Calculations on an In atom (neighbours O at 2.03, 2.06, 2.08 and 2.12 Å; nearest metal Zn at 3.11 Å; 2.55 Å from the defect) at an O vacancy (charge +1; the missing O was bonded to 1 In, 1 Ga and 1 Zn; nearest metals Ga at 1.9 Å, Zn at 2.3 Å, In at 2.5 Å, Ga at 3.2 Å and Zn at 3.2 Å) in amorphous oxide with a metal composition of In:Ga:Zn = 1:2:1 with DFT (r2SCAN) (remark: not checked against measurements; a learned potential made the glass; this method's Ga and In couplings were 30 to 70% too small in two measured radicals; the isotropic part lacks core polarization; this form is never the stable one in HSE06) yield an isotropic ¹¹⁵In hyperfine coupling of 269 MHz, a principal ¹¹⁵In hyperfine value (smallest in size) of 263 MHz, a principal ¹¹⁵In hyperfine value (middle in size) of 264 MHz and a principal ¹¹⁵In hyperfine value (largest in size) of 279 MHz.

Calculations on an In atom (neighbours O at 2.06, 2.09, 2.11, 2.13 and 2.17 Å; nearest metal Ga at 2.86 Å; 4.71 Å from the defect) at an O vacancy holding one H (charge 0; as H on metal; the missing O was bonded to 1 In and 3 Zn; nearest metals Zn at 1.9 Å, Zn at 2.2 Å, In at 2.2 Å, Zn at 2.4 Å and Zn at 3.2 Å) in amorphous In-Ga-Zn oxide (In:Ga:Zn = 2:1:3) with DFT (r2SCAN) (remark: not checked against measurements; a learned potential made the glass; it may ionize in a larger cell; this method's Ga and In couplings were 30 to 70% too small in two measured radicals; the isotropic part lacks core polarization; this form is never the stable one in HSE06) yield an isotropic ¹¹⁵In hyperfine coupling of 119 MHz, a principal ¹¹⁵In hyperfine value (smallest in size) of 115 MHz, a principal ¹¹⁵In hyperfine value (middle in size) of 115 MHz and a principal ¹¹⁵In hyperfine value (largest in size) of 126 MHz.